First-principles data

According to rev-vdW-DF2, trigonal Mo<sub>2</sub>SSe<sub>2</sub>Te [P3m1, #156] (P3m1 order with 8% unlike pairs) has a mean atomic volume of 20.9 Å^3/atom.
At the PET-MAD-S 1.6 (machine-learned potential) level, B20 CoSi (-4.5% uniaxial strain along [110], other dimensions held) shows a strain-induced change in total energy of 28.10 meV/atom and a uniaxial stress (tension positive) of -20.29 GPa.
At the PBEsol level, AgCu5Sn2 [Pm] (+1% biaxial strain in the (100) plane) shows a first-shell Sn bond distance (max.) of 3.008 Å and an out-of-plane strain normal to (100) of -1.307 %.
According to PBE, monoclinic Be<sub>2</sub>NiZnAl<sub>2</sub> [Pm, #6] (at 12 GPa) has a first-shell Ni bond distance (max.) of 2.563 Å and a ΔV/V of -10.12 %.
According to PET-MAD-S 1.6+D3(BJ) (machine-learned potential), hexagonal In<sub>2</sub>SeS [P-6m2, #187] (+3% biaxial strain in the (0001) plane) (remark: without LO-TO splitting) has a highest optical phonon frequency at Γ of 262 cm^-1.
According to PBE0, tetragonal PbCu<sub>2</sub>S<sub>2</sub> [I4/mmm, #139] has a calculated smallest direct gap of 1.631 eV.
According to PBE+D3(BJ), hexagonal ReAsF [P-6m2, #187] (at 1.5 GPa) has a mean atomic volume of 14.4 Å^3/atom.
At the PBEsol level, K2Br3 [R-3c] (at 4 GPa) shows a mean atomic volume of 28.0 Å^3/atom.